Calculated properties

* tetragonal NbZr3O8 [P-4m2]: DFT-PBEsol density ρ 6.286 g cm⁻³, mean nearest-neighbour (NN) spacing 2.067 angstrom, unit-cell parameter a 3.573 angstrom, unit cell dimension c 10.23 angstrom, ⟨d_NN⟩ (Nb site, 4-fold coordination) 2.044 angstrom
* ZrTiSe4 [Cmmm]: DFT-PBEsol density ρ 5.270 g cm⁻³, mean nearest-neighbour (NN) spacing 2.545 angstrom, unit-cell parameter a 8.871 angstrom, lattice parameter b 8.947 angstrom, unit cell dimension c 3.612 angstrom, ⟨d_NN⟩ (Se site, 3-fold coordination) 2.585 angstrom